First-principles data

PBE0-D3(BJ) run on gaseous [AlH2Me]2 finished: min. d(Al-H) (central atom–ligand) = 1.581 angstrom, upper end of the range of central Al to ligand H distances = 1.743 angstrom, central-atom-to-ligand Al-C distance = 1.946 angstrom, IAO charge on the central Al = 0.79 e, atoms-in-molecules (AIM) charge of the central Al atom = 2.27 e, central atom–central atom distance = 2.604 angstrom